Calculated properties

formula	space group	case	functional	density of states within about 0.4 eV of the Fermi energy [states/eV per atom]
VNi	Pnma	nickel-site cobalt (Co_{Ni}) (11-fold site), 1/16 substitution	r2SCAN+rVV10	0.941